DFT results

An O atom (bonded to 3 In, 1 Ga and 1 Zn; to 3 In and 1 Ga without the defect; 3.95 Å from the defect) at interstitial H (charge -1; as H on metal; nearest metals In at 1.9 Å, In at 2.0 Å, Zn at 3.3 Å, Zn at 3.3 Å and Ga at 3.3 Å) in amorphous InGaZnO4 (a-InGaZnO4) was studied in DFT (r2SCAN) (remark: such values missed their lab check; a learned potential made the glass; usually not the lowest form at this charge), where its quadrupole coupling C_Q of ¹⁷O equals -3.27 MHz and its field-gradient asymmetry η equals 0.14.